Compound, Space group, System, Functional, Remark, Result, measured
ordered Mg0.125Zn0.875S0.75Se0.25, #156, -, PBEsol, -, εs 9.0, -
ordered Mg0.25Hg0.5Zn0.25Te, #160, -, MACE-MPA-0 (machine-learned potential), -, volume 34.7 Å³ per atom, -
CdSe, Fm-3m, "+2.4% biaxial strain in the (110) plane, other dimensions held", r2SCAN, without LO-TO splitting, highest phonon wavenumber at q = 0 (without LO–TO splitting) 74 cm⁻¹, "unstrained CdSe (wurtzite, P63mc): zone-centre TO phonon = 172 cm⁻¹ (E1 (E perpendicular to c))"
Ga2Pd3B, #25, -, PET-OMat-S (machine-learned potential), -, frequency of the lowest Γ-point optical mode (negative values denote imaginary frequencies) 53.23 cm⁻¹, -